Computed values

At the r2SCAN+rVV10 level, the reaction SiHCl3(g) → SiCl3* + H* (dissociative adsorption; SiCl3 goes to the Si rest atom and H to the Si adatom) at an adatom and the nearest rest atom (bare Si and bare Si) on clean Si(111)-2×2 with adatoms (simulation cell of area 1.54 nm²) shows a vibrational zero-point contribution to the energy barrier from the adsorbed state of -0.03 eV, a ZPE correction to the TS energy (relative to separated reactants) of -0.03 eV, a ZPE correction to the pre-reaction adsorption energy of 0.00 eV and a zero-point correction to the reaction energy (from the separated reactants to the product) of 0.02 eV.